Computed values

Compound & Symmetry & experiment & Functional & Result \\
\hline
CdKAs & P4/nmm & - & DFT (r2SCAN) & density 4.55 g/cm³; decomposition energy (negative if stable) -102 meV atom⁻¹; cohesive energy of the solid 2.16 eV atom⁻¹ \\
beta-diniobium nitride & - & Nb2N (hexagonal, P63/mmc): density 8.31 g/cm³ (theoretical (X-ray) density) & DFT-PBEsol & density 8.38 g/cm³; decomposition energy (negative if stable) -151 meV atom⁻¹; electronic density of states at the Fermi level N(E$_{F}$) 0.38 per eV per atom \\